Formula	Case	Functional	Remark	Result
clean Ru(0001)	ordered monolayer of the alkyne C12H5F17 (R-C≡CH → RCC* + ½ H2, R = 1H,1H,2H,2H-perfluorodecyl), molecular coverage 2.27 nm⁻², 1 per periodic cell	optB88-vdW on rev-vdW-DF2 geometries	this kind of calculation missed its lab check; such changes were mostly too negative; noisy by about 0.05 eV	work function shift ΔΦ on coating 0.25 eV
bare CoSi2(111), ending in a Si-Co-Si trilayer	ordered monolayer of the thiol C4H10S (R-SH → RS* + ½ H2, R = butyl), molecular coverage 5.47 nm⁻², 2 per periodic cell	r²SCAN+rVV10 on rev-vdW-DF2 geometries	this kind of calculation missed its lab check; such changes were mostly too negative	work function shift ΔΦ on coating -2.48 eV
clean Rh(111)	ordered monolayer of the alcohol C10H5F17O (R-OH → RO* + ½ H2, R = 1H,1H,2H,2H-perfluorodecyl), molecular coverage 2.68 nm⁻², 1 per periodic cell	r²SCAN+rVV10 on rev-vdW-DF2 geometries	this kind of calculation missed its lab check; such changes were mostly too negative	work function shift ΔΦ on coating -0.64 eV
pristine AlN(10-10)	ordered monolayer of the thiol C2H6S (R-SH → RS* + H*, R = ethyl, H* on a surface anion), molecular coverage 4.32 nm⁻², 2 per periodic cell	BEEF-vdW on rev-vdW-DF2 geometries	this kind of calculation missed its lab check; such changes were mostly too negative	ΔΦ (vacuum level shift, no band bending) -0.38 eV
bare (-111) surface of the monoclinic polymorph of ZrO2	ordered monolayer of the sulfonic acid C10H5F17O3S (R-SO3H → RSO3* + H*, R = 1H,1H,2H,2H-perfluorodecyl, H* on a surface anion), molecular coverage 2.25 nm⁻², 1 per periodic cell	rev-vdW-DF2	this kind of calculation missed its lab check; such changes were mostly too negative	ΔΦ (vacuum level shift, no band bending) -0.09 eV
pristine ZrN(100)	ordered monolayer of the thiol C4H10S (R-SH → RS* + ½ H2, R = butyl), molecular coverage 4.77 nm⁻², 1 per periodic cell	r²SCAN+rVV10 on rev-vdW-DF2 geometries	this kind of calculation missed its lab check; such changes were mostly too negative	work function shift ΔΦ on coating 1.05 eV
pristine GaN(10-10)	ordered monolayer of the phosphonic acid C6H6F9O3P (R-PO(OH)2 → RPO3H* + H*, R = 1H,1H,2H,2H-perfluorohexyl, H* on a surface anion), molecular coverage 2.03 nm⁻², 1 per periodic cell	r²SCAN+rVV10 on rev-vdW-DF2 geometries	this kind of calculation missed its lab check; such changes were mostly too negative; protons moved, so the layer isn't quite the equation's product	ΔΦ (vacuum level shift, no band bending) 1.17 eV
pristine MgO(100)	ordered monolayer of the thiol C4H10S (R-SH → RS* + H*, R = butyl, H* on a surface anion), molecular coverage 3.79 nm⁻², 1 per periodic cell	BEEF-vdW on rev-vdW-DF2 geometries	this kind of calculation missed its lab check; such changes were mostly too negative; protons moved, so the layer isn't quite the equation's product	ΔΦ (vacuum level shift, no band bending) -1.02 eV
pristine RuO2(110)	ordered monolayer of the carboxylic acid C13H26O2 (R-COOH → RCOO* + H*, R = dodecyl, H* on a surface anion), molecular coverage 2.55 nm⁻², 1 per periodic cell	rev-vdW-DF2	this kind of calculation missed its lab check; r2SCAN+rVV10's magnetism here may be an artefact; such changes were mostly too negative; without spin, though the layer may be magnetic	work function shift ΔΦ on coating -0.96 eV
pristine TiC(100)	ordered monolayer of the thiol C8H18S (R-SH → RS* + ½ H2, R = octyl), molecular coverage 4.29 nm⁻², 2 per periodic cell	optB88-vdW on rev-vdW-DF2 geometries	this kind of calculation missed its lab check; such changes were mostly too negative; noisy by about 0.05 eV	work function shift ΔΦ on coating -0.79 eV
pristine NiAl(110)	ordered monolayer of the thiol C2H6S (R-SH → RS* + ½ H2, R = ethyl), molecular coverage 3.46 nm⁻², 2 per periodic cell	BEEF-vdW on rev-vdW-DF2 geometries	this kind of calculation missed its lab check; such changes were mostly too negative	work function shift ΔΦ on coating -1.45 eV
bare ZnO(10-10) in the wurtzite structure	ordered monolayer of the carboxylic acid C7H6O2 (R-COOH → RCOO* + H*, R = phenyl, H* on a surface anion), molecular coverage 2.98 nm⁻², 1 per periodic cell	BEEF-vdW on rev-vdW-DF2 geometries	this kind of calculation missed its lab check; such changes were mostly too negative	ΔΦ (vacuum level shift, no band bending) -0.82 eV